Calculated properties

DFT (r2SCAN) gives neutral gallium on the iridium site in Ti3Ir2CuGaAl2 (space group Amm2) (pure-element reservoirs, 27-atom supercell) a formation enthalpy of 1.64 eV.
DFT-LDA gives a neutral arsenic vacancy defect in NpAsSe (space group P4/nmm) (pure-element reservoirs, 24-atom supercell) (remark: doubtful: it includes the strain energy of another functional's geometry) a formation enthalpy of 1.71 eV.
DFT (r2SCAN) gives neutral copper on the magnesium site in MgAu3Cu (space group C2/c) (pure-element reservoirs, 30-atom supercell) a formation enthalpy of 1.26 eV.
TM gives a neutral Mo vacancy (next to 1 Al, 10 Mo and 3 Ti) in TiMo6Al (space group C2/m) (24-atom cell, from the pure elements) (remark: doubtful: it includes the strain energy of another functional's geometry) a formation enthalpy of 3.87 eV.
WC predicts that neutral indium on the palladium site (site 1 of 4) in Pd9CuIn2 (space group P4/mmm) (pure-element reservoirs, 24-atom supercell) (remark: doubtful: it includes the strain energy of another functional's geometry) has a formation enthalpy of -1.56 eV.
SevenNet-0 (machine-learned potential) predicts that a neutral Al vacancy (site 1 of 4) in Ga3Al4As7 (space group Cm) (28-atom cell, from the pure elements) has a formation enthalpy of 2.51 eV.
optPBE-vdW predicts that a neutral nitrogen vacancy defect (site 1 of 2) in Nb8CN3 (space group P-3m1) (pure-element reservoirs, 48-atom supercell) (remark: doubtful: it includes the strain energy of another functional's geometry) has a formation enthalpy of 3.28 eV.
hybrid DFT (HSE06) predicts that a neutral antimony vacancy defect in Na4Ag2PSb (space group Amm2) (pure-element reservoirs, 32-atom supercell) (remark: doubtful: it includes the strain energy of another functional's geometry) has a formation enthalpy of 2.73 eV.
DFT (r2SCAN) gives a neutral Te-on-Se antisite in a sheet of Sb2SeTe2 (20-atom cell, from the pure elements) a formation enthalpy of 0.14 eV.
DFT-LDA gives a neutral native germanium interstitial in Sc7Ge2Te2 (space group Imm2) (pure-element reservoirs, 33-atom supercell) (remark: doubtful: it includes the strain energy of another functional's geometry) a formation enthalpy of -0.61 eV.
rev-vdW-DF2 predicts that a neutral carbon interstitial in LaPt4Ge12 (space group Im-3) (pure-element reservoirs, 34-atom supercell) (remark: doubtful: it includes the strain energy of another functional's geometry) has a formation enthalpy of 2.94 eV.
DFT (PBEsol) predicts that neutral arsenic on the boron site in Al2BAs3 (space group I-4m2) (pure-element reservoirs, 30-atom supercell) has a formation enthalpy of -0.18 eV.
DFT (r2SCAN) gives a neutral native indium interstitial in Fr2NaInBr6 (space group Fm-3m) (pure-element reservoirs, 30-atom supercell) a formation enthalpy of 2.32 eV.
rVV10 predicts that a neutral selenium vacancy defect (site 3 of 6) in NbMo3Se6Te2 (space group P3m1) (pure-element reservoirs, 36-atom supercell) has a formation enthalpy of 2.87 eV.
DFT (r2SCAN) predicts that a neutral Zr-on-Mg antisite (site 1 of 5) in CaMg14Zr (space group P4/mmm) (32-atom cell, from the pure elements) has a formation enthalpy of 0.09 eV.
DFT (r2SCAN) gives a neutral V-on-P antisite (9-fold site) in HfV6P4 (space group P-6m2) (33-atom cell, from the pure elements) a formation enthalpy of 4.46 eV.
r2SCAN+D3(BJ) predicts that a neutral barium vacancy defect (next to 2 Se and 4 Te) in Ba4SeTe3 (space group Cmmm) (pure-element reservoirs, 32-atom supercell) has a formation enthalpy of 7.03 eV.
hybrid DFT (HSE06) gives neutral sodium on the silver site in NaAgIn2Te4 (space group I-4) (pure-element reservoirs, 32-atom supercell) (remark: doubtful: it includes the strain energy of another functional's geometry) a formation enthalpy of -1.17 eV.
mBEEF predicts that a neutral Ti-on-Mg antisite (site 2 of 2) in Mg7TiH16 (space group Fm-3m) (24-atom cell, from the pure elements) (remark: doubtful) has a formation enthalpy of -1.00 eV.
DFT-LDA gives a neutral antimony vacancy defect (site 3 of 7) in In2Ga3Al2Sb7 (space group Imm2) (pure-element reservoirs, 28-atom supercell) a formation enthalpy of 2.21 eV.
DFT (PBEsol) predicts that a neutral molybdenum vacancy defect in B2 WMo (32-atom host supercell, Mo-rich regime) (remark: doubtful) has a formation enthalpy of 3.39 eV.
MACE-MPA-0 (machine-learned potential) gives a neutral antimony vacancy defect in AgSbS2 (space group P-1) (pure-element reservoirs, 32-atom supercell) a formation enthalpy of 1.87 eV.
hybrid DFT (HSE06) gives a neutral magnesium vacancy defect in MgScPd4Sn2 (space group R-3m) (pure-element reservoirs, 32-atom supercell) (remark: doubtful: it includes the strain energy of another functional's geometry) a formation enthalpy of 2.14 eV.
mBEEF predicts that a neutral hydrogen interstitial in Y10Ga3Sb3 (space group P-62m) (pure-element reservoirs, 32-atom supercell) (remark: doubtful: it includes the strain energy of another functional's geometry) has a formation enthalpy of -0.78 eV.